Simulation summary

Formula & Symmetry & Case & Functional & Remark & ΔE_f [eV/atom] & measured \\
\hline
ordered Ba0.5Sr0.5ZrO3 & #123 & - & r2SCAN meta-GGA & doubtful: it includes the strain energy of another functional's geometry & -3.61 & - \\
In2O3 & Pbcn & - & DFT-LDA & doubtful: it includes the strain energy of another functional's geometry & -1.91 & In2O3 (Ia-3): formation enthalpy = -930.9 kJ/mol (298 K) \\
In3PAsSb & Cm & - & SCAN & doubtful: it includes the strain energy of another functional's geometry & -0.25 & - \\
ordered Hf0.25Zr0.75N & #221 & - & DFT (PBE) & - & -1.75 & - \\
Mo3S5Se & #8 & nanosheet, 1 layer & PBE+D3(BJ) & - & -0.86 & - \\
MnReS4 & #2 & - & PET-OMat-S+D3(BJ) (machine-learned potential) & - & -0.64 & - \\
ordered MgSn0.5Ge0.5O3 & #146 & - & PBE+D3(BJ) & - & -2.14 & - \\
CuPt-ordered In0.5Ga0.5P & #160 & - & MS2 & doubtful: it includes the strain energy of another functional's geometry & -0.27 & - \\